| Formula | Symmetry | Method | Remark | Highest-frequency Γ mode without LO–TO splitting [cm-1] |
|---|---|---|---|---|
| LaPdAg₂ | R3m, rhombohedral | HSE06 hybrid DFT | without LO-TO splitting | 160 |
| Ba2CaS3 | Immm | MACE-MPA-0 (machine-learned potential) | without LO-TO splitting | 213 |